When monoclinic CuF<sub>5</sub>Mg (C2/c) is calculated with r2SCAN, the volume per atom is 12.4 Å^3/atom. We ran r2SCAN+rVV10 on CrVO4-type indium phosphate and found that its ρ is 4.85 g/cc, its energy above the convex hull of competing phases is -69 meV per atom and its atomization energy per atom is 5.23 eV atom⁻¹. Experimentally, it has a density of 4.9 g/cm³ (orthorhombic, 298 K).